DFT results

- substrate-free TiO₂ film (tetragonal rutile, P42/mnm) with (100) orientation and 6 layers of cations, uncovered surfaces: LDA on r2SCAN+rVV10 geometries (remark: not checked against measurements; these methods wrongly put other TiO2 phases below rutile) energy relative to the bulk rutile (P42/mnm) phase 301.9 meV per cation